DFT results

Crystal; Space group; Functional; Remark; ΔH_f [eV per atom]
NbTaO5; P2_1/m; r²SCAN; -; -3.02
ordered Hf0.75Zr0.25S2; P-42m; SevenNet-l3i5 (machine-learned potential); -; -1.33
Sn2SeO3; R-3m; SevenNet-l3i5 (machine-learned potential); -; -1.13
ScB5P6; Amm2; r²SCAN+D3(BJ); doubtful: it includes the strain energy of another functional's geometry; 0.13
Rh2CoPtAl4; P4/mmm; MACE-MPA-0 (machine-learned potential); -; -0.92
PbSnSeTe; R3m; r²SCAN; doubtful: it includes the strain energy of another functional's geometry; -0.45
CuAuTe2; R-3m; PBE; -; 0.00
NbMo2TiO8; Immm; optB88-vdW; -; -2.64